DFT results

ScIn3GaN5 (space group Imm2)
functional: r2SCAN+D3(BJ)-ATM
cell volume per atom: 14.4 Å3/atom

TaNb3Co4 (space group Pm)
functional: DFT (PBEsol)
cell volume per atom: 13.9 Å3/atom